First-principles data

crystal  symmetry  system  functional  remark  result
NbMoSe2Te2  P3m1, trigonal  -  optB88-vdW  -  electronic density of states near the Fermi level (within about 0.2 eV) 0.557 states/eV per atom
Co4ZnPb  P-6m2, hexagonal  -  PBE  -  electronic density of states near the Fermi level (within about 0.2 eV) 1.581 states/eV per atom; spin polarization ratio near the Fermi energy -67.68 %; highest spin moment of any atom 1.665 Bohr magnetons
L10 AuAg  -  -  PBE  -  electronic density of states near the Fermi level (within about 0.2 eV) 0.295 states/eV per atom; avg. Fermi velocity vF 12.13 10⁵ m/s
NaPb3  Pm-3m, cubic  -  LDA (VWN)  -  electronic density of states near the Fermi level (within about 0.2 eV) 0.508 states/eV per atom
Nb2Mo4IrPt  Pm, monoclinic  +1.6% uniaxial strain along [010]  LDA  -  electronic density of states near the Fermi level (within about 0.2 eV) 1.150 states/eV per atom; strain energy per atom 5.234 meV atom⁻¹; uniaxial stress σ (positive in tension) 6.680 GPa
Nb5C2N3  R-3m  +2.4% biaxial strain in the (0001) plane, other dimensions held  PBE  -  electronic density of states near the Fermi level (within about 0.2 eV) 0.451 states/eV per atom
EuPbTi2O6  P4/mmm  -  revTPSS  doubtful  electronic density of states near the Fermi level (within about 0.2 eV) 0.629 states/eV per atom; spin polarization ratio near the Fermi energy 70.61 %
Li2Cl3  R-3c, rhombohedral  -  PBE+D3(BJ)  -  electronic density of states near the Fermi level (within about 0.2 eV) 0.715 states/eV per atom